Simulation summary

r2SCAN+rVV10 run on Si(100)-(2×1), with one OH and one H on each dimer, and every OH on the same side of the row, band of the antisymmetric C-H stretch of CH3 bonded to N (the lower in wavenumber of 2 such; 4 modes per cell) at the reacting site after the step O-H* + Hf(NEtMe)4 → O-Hf(NEtMe)3* + HNEtMe, 1.2 nm² cell (remark: the product may have lower forms) finished: mean bond distance of the stretching bonds = 1.100 angstrom, Cartesian interatomic force constant along the bond = 27.6 eV/Å²
rev-vdW-DF2 run on α-cristobalite SiO2(101) surface with 4.9 single silanol groups per nm², band of the O-H stretch of OH bonded to Mo (one mode per cell) at the reacting site after the step O-MoCl4* + H2O + H2O → O-MoCl3(OH)* + HCl + H2O (earlier: MoCl5 binds at O-H and loses Cl as HCl), 1.6 nm² surface cell (remark: the product may have lower forms) finished: mean bond distance of the stretching bonds = 0.981 angstrom